DFT results

[rVV10] H3 Li1 S2 in No. 12 (remark: doubtful): hole mass (harmonic mean over directions) = 1.323 m_e
[PBEsol] KNaCa2Br6 in R3: hole mass (harmonic mean over directions) = 0.996 m_e, shear modulus (Hill average) = 8.14 GPa, Young's modulus (Hill average) = 21.75 GPa, elastic constant C11 = 33.07 GPa, elastic constant C12 = 18.23 GPa
[r2SCAN] Sb1 Se1 Te1 in No. 12 (remark: doubtful: the gap is so narrow that the bands may be inverted): hole mass (harmonic mean over directions) = 0.358 m_e
[r2SCAN] Ba1 Mg1 Te2 in No. 63: hole mass (harmonic mean over directions) = 0.522 m_e